Crystal  Symmetry  Case  Method  Remark  Result
SnIn4C2Se  P-6m2, hexagonal  -  WC  -  mean density of states in a window of roughly ±0.2 eV centred on EF 0.282 states/eV per atom
AuLa  Pm-3m, cubic  -  BEEF-vdW  -  mean density of states in a window of roughly ±0.2 eV centred on EF 1.012 states/eV per atom; Fermi-surface average of vF 5.029 10⁵ m/s; ΔE relative to Pnma 25.62 meV atom⁻¹
SnAg4Au5  P3m1, trigonal  -  HSE06  -  mean density of states in a window of roughly ±0.2 eV centred on EF 0.232 states/eV per atom
Al3Cu4PtRu2  P3m1, trigonal  -  BEEF-vdW  -  mean density of states in a window of roughly ±0.2 eV centred on EF 0.779 states/eV per atom
Al3Te2Se2  C2/m, monoclinic  -0.75% equibiaxial strain in (100)  WC  -  mean density of states in a window of roughly ±0.2 eV centred on EF 0.210 states/eV per atom; E(ε) − E(0) 0.869 meV atom⁻¹; average in-plane stress (tensile positive) -0.817 GPa
NiPdPt2Si4  Pm, monoclinic  -  r2SCAN  -  mean density of states in a window of roughly ±0.2 eV centred on EF 0.257 states/eV per atom
GaCoFe  P3m1, trigonal  -  r2SCAN  -  mean density of states in a window of roughly ±0.2 eV centred on EF 0.652 states/eV per atom; degree of spin polarisation around EF -43.86 %; largest atomic spin magnetic moment 2.755 μ_B
Ni2Co  C2/m, monoclinic  -  PBEsol+SOC  -  mean density of states in a window of roughly ±0.2 eV centred on EF 1.079 states/eV per atom; largest atomic spin magnetic moment 1.659 μ_B; largest orbital moment magnitude on any atom 0.070 μ_B
CuIr6Fe  P4/mmm, tetragonal  uniaxial strain ∥ [110]: -3.6%  PBEsol  -  mean density of states in a window of roughly ±0.2 eV centred on EF 1.311 states/eV per atom; degree of spin polarisation around EF 17.88 %; largest atomic spin magnetic moment 2.247 μ_B; E(ε) − E(0) 26.23 meV atom⁻¹; uniaxial stress σ (positive in tension) -18.00 GPa
NbPt2Se6  C2/m  -  rSCAN  -  mean density of states in a window of roughly ±0.2 eV centred on EF 0.503 states/eV per atom
Sn4AgPd3Ca2  P-4m2, tetragonal  using the Ca2Pd3AgGa4 cell parameters  r2SCAN  doubtful: the k-mesh, or the interpolation on it, may be too coarse  mean density of states in a window of roughly ±0.2 eV centred on EF 0.397 states/eV per atom
α-VSr2O4  -  -0.75% equibiaxial strain in (001)  r2SCAN  -  mean density of states in a window of roughly ±0.2 eV centred on EF 0.246 states/eV per atom; degree of spin polarisation around EF 95.92 %; largest atomic spin magnetic moment 0.996 μ_B; E(ε) − E(0) 1.388 meV atom⁻¹; average in-plane stress (tensile positive) -2.296 GPa